Simulation summary

HISS+SOC run on Al6PAs2Sb3 (P3m1) finished: computed smallest direct gap = 1.214 eV
OFR2 run on LaIrSiN (P4/nmm) finished: computed band gap = 0.00 eV
PET-OMat-S (machine-learned potential) run on Cs3Ag3Sb2 (R-3m) finished: formation energy = -0.36 eV/atom
DFT (PBEsol) run on ordered HgSe0.75Te0.25 (Cm) finished: shear modulus (Hill average) = 13.39 GPa, Young's modulus (Hill average) = 36.64 GPa, Poisson's ratio (Hill average) = 0.369, longitudinal speed of sound in a polycrystal = 2.833 km/s, transverse speed of sound in a polycrystal = 1.292 km/s, elastic Debye temperature = 139.2 K